Computed values

We ran r2SCAN+rVV10 on a surface Zr atom (bonded to 6 O and H, and to Si of the adsorbate; 1.3 Å below the adsorbate-free surface's top heavy atom) beside reacted Si2H6 (split into SiH3 (on O) and SiH3 (on Zr)) on clean monoclinic ZrO₂(1̄11) surface (at a coverage of 0.75/nm²) (remark: other products may be lower) and found that its shortest bond length Zr-O is 2.07 Å, its longest bond length Zr-O is 2.19 Å, its bond length Zr-H is 2.19 Å and its bond length Zr-Si (to the adsorbate) is 3.20 Å.